1. Ba2CaIn2Sb4 [#12]: DFT-r2SCAN mean distance from Ba to its 7 nearest neighbours 3.652 Å